DFT results

Crystal  Space group  Theory  Result
cubic InNiCoMg  F-43m  r2SCAN meta-GGA  shortest Co–In distance 2.67 Å; shortest Mg–Co distance 2.67 Å; shortest Mg–Ni distance 2.67 Å
monoclinic C12H10Cl2N2  P21/c  r²SCAN+rVV10  shortest C–H distance 1.08 Å; shortest C–N distance 1.33 Å; shortest C–Cl distance 1.83 Å
monoclinic ordered Rb0.5K1.5PdP  Pm  r²SCAN+rVV10  shortest Pd–P distance 2.33 Å; shortest K–P distance 3.27 Å; K–K nearest-neighbor distance 3.32 Å; shortest Rb–K distance 3.34 Å
monoclinic C9H14Br2N4  P21/m  r²SCAN+rVV10  shortest C–H distance 1.08 Å; shortest C–N distance 1.33 Å; shortest H–Br distance 2.58 Å
Mg3Pt4B3  I-43d  r2SCAN meta-GGA  shortest Pt–B distance 2.22 Å; shortest Mg–B distance 2.45 Å
tetragonal AlMnCr2  P4mm  r2SCAN meta-GGA  Cr–Cr nearest-neighbor distance 2.55 Å; shortest Cr–Mn distance 2.59 Å; shortest Mn–Al distance 2.61 Å
rhombohedral AlPd2Ca  R-3m  r2SCAN meta-GGA  shortest Pd–Al distance 2.57 Å; shortest Ca–Pd distance 3.00 Å
triclinic C28H26CuN4O6  P-1  r²SCAN+rVV10  shortest N–H distance 1.02 Å; shortest H–C distance 1.08 Å; shortest C–O distance 1.22 Å; shortest N–C distance 1.35 Å; C–C nearest-neighbor distance 1.37 Å; shortest Cu–O distance 1.93 Å
orthorhombic AlAu2Mg3  Ibam  r2SCAN meta-GGA  shortest Au–Al distance 2.61 Å; shortest Mg–Au distance 2.73 Å
Na3Pm2AcS6  C2/m  r²SCAN+rVV10  shortest Pm–S distance 2.83 Å; shortest Na–S distance 2.87 Å; shortest Ac–S distance 2.95 Å
rhombohedral UCeO4  R-3m  r²SCAN+U  shortest U–O distance 2.15 Å; shortest Ce–O distance 2.45 Å
Ca3PdAu8  R3m  r2SCAN meta-GGA  Au–Au nearest-neighbor distance 2.76 Å; shortest Ca–Au distance 3.07 Å; shortest Pd–Au distance 3.07 Å
monoclinic TiAsSe4  C2/m  r²SCAN+rVV10  shortest Ti–Se distance 2.55 Å; shortest As–Se distance 2.60 Å
orthorhombic Sn3Co2Fe  Pmma  r2SCAN meta-GGA  shortest Co–Sn distance 2.59 Å; shortest Fe–Co distance 2.60 Å
cubic Y4AsS3  Pm-3m  r2SCAN meta-GGA  shortest Y–As distance 2.80 Å; shortest Y–S distance 2.80 Å
orthorhombic Al3CuSc2  Pmm2  r2SCAN meta-GGA  shortest Cu–Al distance 2.45 Å; Al–Al nearest-neighbor distance 2.58 Å; shortest Sc–Al distance 2.91 Å; shortest Sc–Cu distance 2.95 Å
monoclinic PuKP2S7  P21/c  r2SCAN meta-GGA  shortest P–S distance 2.01 Å; shortest Pu–S distance 2.88 Å; shortest K–S distance 3.28 Å
K3CuPd2F9  C2/m  r2SCAN meta-GGA  shortest Cu–F distance 1.92 Å; shortest Pd–F distance 2.12 Å; shortest K–F distance 2.80 Å
orthorhombic YDyS2Br2  Pmm2  r²SCAN+rVV10  shortest Dy–S distance 2.71 Å; shortest Y–S distance 2.71 Å; shortest Dy–Br distance 2.80 Å; shortest Y–Br distance 2.81 Å
rhombohedral Cd2La3Sb3O14  R-3m  r2SCAN meta-GGA  shortest Sb–O distance 1.95 Å; shortest Cd–O distance 2.12 Å; shortest La–O distance 2.37 Å
orthorhombic CoBi3O6  Cmc21  r²SCAN+U  shortest Co–O distance 1.80 Å; shortest Bi–O distance 2.17 Å
tetragonal RuScSbO6  P42nm  r2SCAN meta-GGA  shortest Ru–O distance 1.97 Å; shortest Sb–O distance 1.98 Å; shortest Sc–O distance 2.05 Å
orthorhombic InFe2Sc6  Immm  r2SCAN meta-GGA  Fe–Fe nearest-neighbor distance 2.19 Å; shortest Sc–Fe distance 2.62 Å; shortest Sc–In distance 2.96 Å
tetragonal Co2NdGe2  I4/mmm  r2SCAN meta-GGA  shortest Co–Ge distance 2.35 Å; shortest Nd–Ge distance 3.19 Å
tetragonal PdMnSc2  P4/mmm  r2SCAN meta-GGA  shortest Sc–Pd distance 2.87 Å; shortest Sc–Mn distance 2.90 Å
orthorhombic Ga4LaSr  Immm  r2SCAN meta-GGA  Ga–Ga nearest-neighbor distance 2.48 Å; shortest Sr–Ga distance 3.33 Å; shortest La–Ga distance 3.34 Å
Hf4TiRh3  Pmmm  r2SCAN meta-GGA  shortest Hf–Rh distance 2.79 Å; shortest Hf–Ti distance 2.84 Å
monoclinic C8H5F  P21  r²SCAN+rVV10  shortest C–H distance 1.06 Å; C–C nearest-neighbor distance 1.21 Å; shortest C–F distance 1.35 Å
triclinic C17H16Br2N2  P-1  r²SCAN+rVV10  shortest C–H distance 1.08 Å; C–C nearest-neighbor distance 1.38 Å; shortest C–N distance 1.42 Å; shortest C–Br distance 1.91 Å
trigonal ordered Ta1.5Nb0.5GaB  P3m1  r2SCAN meta-GGA  shortest Ta–B distance 2.22 Å; shortest Nb–B distance 2.23 Å; shortest Ta–Ga distance 2.81 Å; shortest Nb–Ga distance 2.82 Å
tetragonal Ba5O4  I4/m  r²SCAN+rVV10  shortest Ba–O distance 2.65 Å
hexagonal Bi4Rh6La  P-6m2  r2SCAN meta-GGA  shortest Rh–Bi distance 2.65 Å; shortest La–Bi distance 3.32 Å